Q: What does r²SCAN give for an O atom (bonded to 1 In, 1 Ga and 1 Zn; 3.13 Å from the defect) at an O vacancy holding two H (charge +2; as one H on metal and a hydroxyl; the missing O was bonded to 2 In and 2 Zn; nearest metals Zn at 1.9 Å, Zn at 2.0 Å, In at 2.3 Å, In at 2.7 Å and Ga at 3.5 Å) in InGaZnO4 (amorphous, low density, 5.24 g/cm³) (remark: such values missed their lab check; a learned potential made the glass)?
A: The oxygen-17 quadrupolar coupling C_Q is 5.91 MHz and the asymmetry parameter η of the electric field gradient tensor is 0.15.